Calculated properties

With r2SCAN+rVV10, we obtain for the (11-20) K4ZnSb2 surface [R-3m, rhombohedral] (11.9 Å film) a calculated band gap of 1.0 eV.
With rVV10, we obtain for an ultrathin sheet of Hf4TiSSe9 [Cm, monoclinic] (1 layer) a calculated band gap of 0.2 eV.
Calculations on ZrCl2I2 [C2/c] with TASK yield a calculated band gap of 3.1 eV.
With HSE06, we obtain for Ir3S2Te4 [C2/m, monoclinic] a calculated band gap of 0.0 eV.
Calculations on a (100) film of YMnPdSi2 (about 8 Å thick, with Fe for the outermost Mn) with HSE06 yield a calculated band gap of 0.0 eV.
With HSE06, we obtain for Au6CuAl2 [Fmmm, orthorhombic] a calculated band gap of 0.0 eV.
Calculations on the (100) Ni4ZnO5 surface [C2/m, monoclinic] (8.5 Å film) with HSE06 (remark: not the ground state; doubtful) yield a calculated band gap of 0.4 eV.
Calculations on IrCo2Ni2Al5 [P4mm, tetragonal] with optB86b-vdW+SOC yield a calculated band gap of 0.0 eV.
Calculations on MoGeSi [P4/nmm, tetragonal] with HSE06 yield a calculated band gap of 0.0 eV.
Calculations on Ta2Nb2SeS11 [Pm, monoclinic] with N12-SX yield a calculated band gap of 0.4 eV.
Calculations on Ge2Sb2Se5 [P-3m1, trigonal] with HSE06@PBE yield a calculated band gap of 0.5 eV.
With PBEsol, we obtain for the (010) K2TlBr3 surface [Immm, orthorhombic] (9.8 Å film) a calculated band gap of 3.7 eV.